First-principles data

With r2SCAN+rVV10, we obtain for an F atom (bonded to C; one of 2 alike) of intact adsorbed hexafluorobutadiene on ZrO2(-111) (monoclinic, hydroxylated, bridging OH at 4.5 nm⁻²) (coverage 0.75 per nm²) a r(F-C) of 1.31 Å and a height along the surface normal, measured from the adsorbate-free slab's topmost heavy atom of 3.5 Å.